Computed values

formula & system & functional & remark & log10 of the ratio of the uptake rate on W(110) to that on Si$_3$N$_4$ at 150 °C & log10 of the ratio of the uptake rate on W(110) to that on Si$_3$N$_4$ at 250 °C \\
\hline
bare W(110) versus amorphous Si$_3$N$_4$ with 4.3 NH$_2$ and 4.3 NH per nm² & initial uptake of triethylaluminium after the inhibitor (dimethylamino)trimethylsilane (100 Pa; a layer with a one-molecule gap in each cell wherever it stays), at 10 Pa precursor & transition-state theory on optB88-vdW//r2SCAN+rVV10 (no better than guessing on published processes) & r2SCAN+rVV10 missed its lab check on sticking probabilities; first steps on ideal surfaces, not a film's selectivity; one patch of a glass that a learned potential made; the slab has a lower form; this approach missed its lab check on selectivity; uptake on W(110) may be too high & 0.0 & 0.1 \\